First-principles data

Q: What does r²SCAN give for a neutral Ir antisite on the Ni site (next to 1 Ir and 11 Ni) in IrNi₈ (space group I4/mmm) (27-atom simulation cell)?
A: The average outward movement of the atoms coordinating the defect site is 0.022 Å and the largest displacement of a host atom is 0.032 Å.